[DFT (PBEsol)] Ru in P63/mmc, solute Cu on the (0001) surface, unreconstructed, with the A step (close-packed, with a square microfacet), on the vicinal (01-19) surface with terraces 10.5 Å wide on average, between A and B steps in turn, one Cu per 8.1 Å of step (remark: not checked against measurements): energy gain on moving from the preferred terrace site to the preferred step site (positive if more stable at the step) = 0.41 eV, ΔE_step per unit step length (Cu, terrace → step) = -51 meV/Å, base-10 logarithm of the occupation of the most favourable step site relative to the most favourable terrace site (dilute Boltzmann approximation, 25 °C) = 7.0, base-10 logarithm of the occupation of the most favourable step site relative to the most favourable terrace site (dilute Boltzmann approximation, 200 °C) = 4.4, base-10 logarithm of the occupation of the most favourable step site relative to the most favourable terrace site (dilute Boltzmann approximation, 400 °C) = 3.1
[PBE0-D3(BJ)//ωB97X-D3(BJ)] the gas-phase ion-pair formation e⁻ + Pt(CO)3(NH3) → Pt(CO)3⁻ + NH3⁺ + e⁻ (remark: not checked against measurements): thermochemical reaction threshold ΔE(0 K) = 8.84 eV
[ωB97M-V/SMD//B3LYP-D4 with no outer waters] the aqueous conversion of [MnF3(H2O)3]⁻ (distorted octahedral, sextet) to [MnF3(H2O)2]⁻ (trigonal bipyramidal, sextet), balanced by liquid water (remark: not checked against measurements): standard Gibbs energy change at 25 °C = -14.1 kJ mol⁻¹
[rev-vdW-DF2//r2SCAN+rVV10] bare W(110), inhibitor layer of pyridine (bound by pyridine → C5H4N* + ½ H2), 1.48 nm² cell (remark: r2SCAN+rVV10 missed its lab check on layers' densities and losses): saturation coverage, until sites run out or further molecules gain over 2.0 eV less than the first = 4.7 molecules per nm²
[r2SCAN+rVV10] Pca2₁ ZrO₂ with 6.25% Ce on the cation sites, (111) film at +2% biaxial strain, one quasi-random Zr30Ce2O64 cell, single domain, axis 1 the long one and 3 along the polarization as counted from fluorite (remark: not checked against measurements): stiffness coefficient C44 = 78 GPa, stiffness coefficient C55 = 63 GPa, stiffness coefficient C66 = 100 GPa
[HSE06-D3//r2SCAN+rVV10] SiBr₄ adsorbed at the bare (101) facet of anatase-phase TiO₂, coverage 0.86 per nm², reacted: split into SiBr3 (on O and Ti) and Br (on Ti), 1 Br-Si bond opened (remark: not checked against measurements; other products may be lower): adsorption energy of the reacted state relative to the gas-phase molecule (negative if exothermic) = -1.95 eV
[r2SCAN+rVV10 with HSE06 band edges] alpha-SnO, ruthenium atom occupying a tin lattice site, with chemical potentials relative to the elements of 0 eV for Ru and 0 eV for Sn (remark: an unsure finite-size correction; not checked against measurements): charge-state +1 formation energy (EF at the VB maximum) = 3.23 eV, charge-state 0 formation energy (EF at the VB maximum) = 3.21 eV, charge-state -1 formation energy (EF at the VB maximum) = 4.09 eV, charge-state -2 formation energy (EF at the VB maximum) = 4.62 eV, formation energy with the Fermi level at midgap = 3.21 eV
[HISS] V_O defect in amorphous In-Zn oxide, In/Zn = 1/5, 150-atom sample no. 4 (remark: a learned potential made the glass; not checked against measurements; corrected for the glass's own relaxation): thermodynamic (+2/0) level measured downwards from the conduction band minimum, with the site optimized separately for each charge state = -0.23 eV
[r2SCAN+rVV10] clean C54 TiSi₂(001) surface, surface Ti atom (bonded to H and 8 Si; level with the adsorbate-free surface's top heavy atom) beside reacted Ta(NtBu)(NEt2)3 (split into C12H29N3Ta (on Si and Ti) and C4H10N (on Si and Ti)), coverage 0.64 per nm² (remark: the thin slab distorts; the surface is metastable, as it has a lower form; other products may be lower): Ti-H bond distance = 2.15 angstrom, shortest Ti–Si bond length = 2.56 angstrom, Ti-Si bond length (max) = 2.88 angstrom
[r2SCAN on r2SCAN+rVV10 geometries] a free-standing (100) film of 6 cation layers cut from monoclinic (P21/c) HfO2, with 2 NH3 taken up on each face per 27 Å² cell (remark: not checked against measurements): specific surface energy (mean of both faces, relative to the crystal and free NH3 at 0 K) = 0.52 J/m2, energy with respect to the bulk monoclinic (P21/c) phase and isolated NH₃ at 0 K = 147.1 meV per cation, average adsorption energy E_ads per NH₃ molecule, referenced to the clean slab (negative if favourable) = -1.227 eV
[r2SCAN-D4//ωB97X-D3(BJ)] gas-phase dissociative electron attachment e⁻ + Sb(OMe) → Sb + OCH3⁻ (remark: not checked against measurements): thermochemical reaction threshold ΔE(0 K) = 1.00 eV
[scalar-relativistic Hartree-Fock] Mo + Lu system (two neutral atoms in free space), lowest electronic state found, relative to the separate atoms (remark: not checked against measurements): interatomic potential energy U(r) at r = 1.4 Å = 36.22 eV, interatomic potential energy U(r) at r = 1.5 Å = 23.99 eV, interatomic potential energy U(r) at r = 1.6 Å = 15.90 eV, interatomic potential energy U(r) at r = 1.8 Å = 7.458 eV, interatomic potential energy U(r) at r = 2 Å = 4.212 eV, interatomic potential energy U(r) at r = 2.2 Å = 2.302 eV
[r2SCAN+rVV10] (3-aminopropyl)triethoxysilane adsorbed on amorphous Si2N2O with 1.7 NH2, 3.4 OH and 3.4 NH per nm², coverage 0.85 per nm², intact (remark: one small patch, and a learned potential made the glass; the surface is metastable, as it has a lower form): q_ads (Bader, net) = 0.10 e, adsorption-induced change in vacuum level, ΔE_vac = -0.70 eV
[optB88-vdW//rev-vdW-DF2] dissociation of adsorbed SiFN(CH₃)₂ into adsorbed SiN(CH₃)₂ and an adsorbed F atom on Si-terminated PtSi(011) (axes b < a < c) (remark: the same calculation in rev-vdW-DF2 missed its lab check): Ea from the adsorbed reactant = 0.81 eV
[harmonic transition-state theory on r2SCAN+rVV10//rev-vdW-DF2] reaction Al(N(CH3)2)2(CH3)* → Al(N(CH3)2)2* + CH3* on Al-terminated γ-TiAl(110) (remark: the same calculation in rev-vdW-DF2 missed its lab check on barriers; the saddle has no imaginary mode on a rigid slab; the slab's lower magnetic state isn't used): log10 of the forward rate constant in s⁻¹ at 200 °C = 5.1, log10 of the forward rate constant in s⁻¹ at 300 °C = 6.5, log10 of the forward rate constant in s⁻¹ at 400 °C = 7.5, lg(k_rev/s⁻¹) at 300 °C, site-normalised, unit coverages = 8.3, log₁₀ of the surface reaction probability per collision from the gas phase at 300 °C = 0.0
[r2SCAN ΔSCF] amorphous 4:2:3 indium-gallium-zinc oxide, O atom (of a hydroxyl; neighbours Ga at 1.95 Å (which has 4 O), Zn at 2.02 Å (4 O), Zn at 2.25 Å (5 O); H at 0.979 Å; 0.98 Å from the defect) at interstitial H (charge -1; as a hydroxyl; nearest metals Ga at 2.3 Å, Zn at 2.5 Å, Zn at 2.5 Å, Zn at 2.5 Å and Ga at 2.6 Å) (remark: a learned potential made the glass; it may ionize in a larger cell; metals trap two of the electrons, and in HSE06 such forms are almost never as stable as charge +1; without the cell's charged background, about 0.2 eV higher per unit of positive charge): ΔEB(O 1s) with respect to the pristine-film O average = 1.89 eV
[DFT (LDA)] NaCl-type Ga₀.₇₅Sc₀.₂₅N with Y substituting 2.08% of the cations, stress-free, one quasi-random Ga35Sc12YN48 cell (remark: not checked against measurements): a lattice parameter = 4.271 angstrom
[r2SCAN on r2SCAN+rVV10 geometries] borosilicate glass with four B to 15 Si (modelled as Si30B8O72), reaction B-O + H2O → B-OH + H-O of one molecule with one B-O bond, at one 1.37 Å bond picked for a low product, with the attacked B bonded to 3 O, and the leaving O to 2 B at an angle of 130° to the bond (remark: not checked against measurements; the glass is a bond-switching model): reactant complex energy with respect to the isolated molecule and the empty glass = -0.32 eV
[DFT (r2SCAN)] interstitial H in a non-crystalline In-Ga-Zn mixed oxide (In:Ga:Zn = 1:1:2 by moles of metal), 162-atom sample no. 6, Fermi level at the conduction band minimum, against ½H2 (remark: a learned potential made the glass; not checked against measurements; includes a lasting rearrangement of the glass): energy of formation at the most favourable site as a hydroxyl group with two neighbouring trapped electrons (charge -1) = 0.27 eV
[r2SCAN+rVV10//rev-vdW-DF2] adsorbed BOC(CF₃)(CHC(CF₃)(O)) on Rh(111) (remark: the same calculation in rev-vdW-DF2 missed its lab check; the slab's lower magnetic state isn't used): E_f vs. BH₃(g), H₂O(g), CH₄(g), HF(g) and H₂(g) = 6.29 eV
[LAK + Boltzmann transport with a constant mean free path] CuBi in Pmma, r2SCAN structure, axes b < a < c (remark: not checked against measurements; without dispersion, so weakly bound layers or chains may lie too far apart): orbital magnetoresistance with the field perpendicular to the current (three-axis average, field × mean free path = 100 T nm) = 3.8 %, orbital magnetoresistance with the field perpendicular to the current (three-axis average, field × mean free path = 1000 T nm) = 71 %, longitudinal orbital MR (three-axis average, field × mean free path = 100 T nm) = 1.7 %, longitudinal orbital MR (three-axis average, field × mean free path = 1000 T nm) = 22 %
[HSE06 on r2SCAN geometries] amorphous 1:2:1 indium-gallium-zinc oxide, O atom (bonded to 2 Ga and 1 Zn; 3.04 Å from the defect) at an O vacancy holding one H (charge -1; as H on metal; the missing O was bonded to 3 Ga; nearest metals In at 1.6 Å, Zn at 1.7 Å, In at 2.6 Å, Ga at 2.7 Å and Zn at 3.9 Å) (remark: such values missed their lab check; a learned potential made the glass; metals trap two of the electrons, and in HSE06 such forms are almost never as stable as charge +1): ¹⁷O quadrupolar coupling constant C_Q = 5.78 MHz
[HSE06+rVV10 on r2SCAN+rVV10 geometries] one Pb atom on free-standing graphene with a divacancy rebuilt as three pentagons and three heptagons (remark: not checked against measurements): permeation barrier across the sheet, referenced to the landing site = 8.69 eV
[hybrid DFT (HSE06)] wurtzite GaN in P63mc, Sb on N's site, charge +2, spin 1, about C1 symmetry, nucleus: Ga with 3 N at 1.89 to 1.90 Å and 1 Sb at 2.51 Å, 2.51 Å from the atom with the most spin (remark: the ground state is unsure; the isotropic part lacks core polarization): ⁶⁹Ga A-tensor eigenvalue of least magnitude = -21.6 MHz, intermediate-magnitude principal value of the ⁶⁹Ga hyperfine tensor = -79.3 MHz, ⁶⁹Ga A-tensor eigenvalue of largest magnitude = -79.3 MHz
[RPBE//r2SCAN+rVV10] amorphous SiO₂ surface bearing 4.1 OH per square nanometre, etch step (*O)3Si(OH) + FNO(g) → (*O)3SiF + OH(NO)(g) (FNO replacing OH), at a site where one Si atom starts bonded to O at 1.59, O at 1.61, O at 1.64, O at 1.65 Å, 1.45 nm² cell (remark: not checked against measurements; one patch of a glass that a learned potential made; one site of one small amorphous model; the surface is metastable, as it has a lower form): reactant adsorption energy before reaction (negative means binding) = -0.14 eV, reaction energy at infinite separation of both reactants and products = -0.51 eV, energy of the adsorbed product state with respect to the separated reactants = -0.33 eV, E_des of the gaseous product = -0.18 eV
[DFT (PBEsol)] Si(001)-2×1 with adsorbed H on all spectator sites, band of the Si-Cl stretch of Cl bonded to Si (mixed with the motion of the slab's own bonds; 2 modes per cell) at the reacting site after the step SiH2Cl2(g) → SiH2Cl* + Cl* (at the two atoms of one dimer (bare Si and bare Si)), 2.4 nm² cell (remark: not checked against measurements; the product may have lower forms; rough, from few k-points): in-plane IR intensity per cell (x + y) = 63 km/mol
[rev-vdW-DF2] MoF6 adsorbed on Mo(110) precovered with 10.7 F per nm², 1.12 nm² cell (remark: this method missed its lab check on clean surfaces; the layer rearranges into a higher form than its reference, and a lower one may exist; the layer has a lower arrangement that the search missed): adsorbate binding energy (negative = attractive) = -1.70 eV, adsorption energy difference from the bare surface (positive if weaker) = 0.90 eV
[ωB97M-V/SMD//B3LYP-D4] third transition state in the aqueous cleavage of the Si-N bond of Si(NHSiH3)2(NH2)-NHSiH3 (a cluster model of silicon nitride) by acid hydrolysis with H3O⁺, 3 further explicit waters, etchant at 1 mol/L, associative path; at this point: H transfer: WBI(Si–N_leaving) = 0.63, IAO charge on the central Si atom = 1.71 e, q_IAO(leaving N) = -1.07 e
[rev-vdW-DF2//r2SCAN+rVV10] bare Pt(110) following chlorine adsorption, 6.9 × 10¹⁴ cm⁻² Cl added, removal of one surface atom as PtCl(g), 0.87 nm² cell (remark: not checked against measurements; an upper bound): removal energy at the easiest site found, with any ligands taken from the surface = 5.17 eV
[HSE06 on r2SCAN+rVV10 geometries] an SnS-type monolayer of SnS, at +1% biaxial strain, in a form with no polar shift, on the polar form's lattice (remark: not checked against measurements): energy relative to the polar phase = 142.08 meV per 4-atom cell
[PBE0-D3(BJ)//ωB97X-D3(BJ)] gas-phase reaction e + AsHF₂ → AsF₂ + H⁺ + 2e (remark: not checked against measurements): thermochemical reaction threshold ΔE(0 K) = 16.38 eV
[transition-state theory on RPBE with PBEsol's prefactor] Ag monomer on Pd(100) (remark: the same calculation in r2SCAN+rVV10 missed its lab check on barriers; the slab's magnetism may be an artefact): hop frequency per pathway in the easiest direction at 25 °C = 390000 s⁻¹, hop frequency per pathway in the easiest direction at 100 °C = 9.1e+06 s⁻¹, hop frequency per pathway in the easiest direction at 250 °C = 3.3e+08 s⁻¹, hop frequency per pathway in the easiest direction at 400 °C = 2.5e+09 s⁻¹